First-principles data

According to PBEsol interface lineup with HSE06 oxide band edges, the TiC metal gate on 1.8 nm HfO₂ over 0.7 nm SiO₂ (cap plane: 1 Si, oxygen plane: 2 N, contact plane: 4 Hf) has an effective work function of 3.82 eV. At the r²SCAN+rVV10 level, PbZrSi2O8 in Pmma shows a density of 5.97 g/cm³, an energy above competing phases of 54 meV/atom and a cohesive energy of 6.17 eV/atom. At the Quantum ESPRESSO (PBE, equivalent core) level, the H-Si-Si(O)(O)-F dimer structure at an applied strain of −1.5% shows a Si 2p shift of the right atom of 3.36 eV. At the r²SCAN level, beta-dimagnesium diphosphate in C2/m shows a density of 3.15 g/cm³, an energy above competing phases of -20 meV/atom and a cohesive energy of 5.50 eV/atom. Experimentally, Mg2P2O7 (monoclinic, P21/c) has a density of 3.058 g/cm³. At the HSE06, with the vacuum from r²SCAN+rVV10 level, a (001) slab of Be2 F7 In1 in P2₁ (against: InP) shows an ionisation energy by HSE06 of 11.87 eV and an electron affinity by HSE06 of 3.53 eV. At the DFT code (PBEsol) level, Si: silicon with 1 C and 1 P added, and 3 Si removed, in charge state +1, structure 3ef9c8 shows an energy from the start of -0.28 eV. At the r²SCAN+rVV10 level, a (111̄) slab of iridium diboride in C2/m shows a surface energy of 1.41 J/m2. According to HSE (25% exact exchange in Si, 33% in Ge) defect energies with mass action, B-doped Si (10^19.4 cm⁻³) grown at 900 °C (remark: an upper limit) has a log10 of the compensating charge per cm³ of 12. According to r²SCAN, Heusler Ni₂TiSn has a calculated band gap of 0.00 eV. In experiments on it, the band gap is 0 eV (Heusler, a metal, no gap). According to r²SCAN+rVV10, titanium(IV) oxysulfate in C2/c has a net magnetic moment of 0.00 μB/atom. At the r²SCAN+rVV10 level, hafnium(IV) telluride in P6₃mc shows a net magnetic moment of 0.00 μB/atom. At the r²SCAN level, a (0001) slab of Al2 Ge2 La1 in P3̄m1 shows a work function of 4.26 eV. According to HSE, CuBe2AlTe4 in P-42m has a calculated least direct gap of 1.99 eV. According to GGA-PBE, a (0001) slab of Au6 Cs1 Cu3 in P3̄1m (same facet, different termination) has a surface energy of 0.37 J/m2. According to r²SCAN+rVV10, Tm2TeS2 in Immm (remark: 4f levels left out) has a calculated band gap of 2.06 eV. At the r²SCAN level, the (010) surface of SrLaNi2N2 in Pmn21 (no spin) shows a surface energy of 0.66 J/m2.